Computed values

Task: estimate the r2SCAN result for α-quartz O₂Si (P3₂21).
Answer: ΔHf -3.06 eV per atom
Experiment gives it a formation enthalpy of -911 kJ/mol (α quartz, 298.15 K).

Q: What does r2SCAN give for Pt₃Sc₂Ti (P4/mmm)?
A: The ΔHf is -1.15 eV per atom.